Computed values

revTPSS run on NiPd2Fe in P2/m, No. 10, at a pressure of 4 GPa finished: net magnetization = 1.10 μB/atom
r²SCAN run on ordered PbS0.4Se0.2Te0.4 in I4mm, No. 107, (110) biaxial strain, ε = +2.4% finished: CBM effective mass = 1.47 m_0
rev-vdW-DF2 run on AlGaTe2 in P4/nmm (remark: doubtful: the k-mesh, or the interpolation on it, may be too coarse) finished: electronic density of states near the Fermi level (within about 0.2 eV) = 0.433 states/eV per atom
GGA-PBEsol run on ordered SnS0.25Se0.25Te0.5 in P4/mmm, No. 123 finished: V/N = 28.3 A^3/atom
HSE06+D3(BJ) run on ordered NbReS3.5Te0.5 in Pm, No. 6 finished: calculated lowest direct band-gap energy E_dir = 1.677 eV
r2SCAN+D3(BJ) run on gamma-nitrogen (N), at a pressure of 1 GPa (remark: doubtful: two programs disagree under rVV10) finished: V/N = 17.5 A^3/atom
HSE12s run on RuCo8 in I4/mmm, No. 139 (remark: doubtful: the cell isn't fully relaxed) finished: net magnetization = 2.12 μB/atom
BEEF-vdW run on IrGa6TeSe in P-62m, No. 189 finished: calculated energy gap = 0.00 eV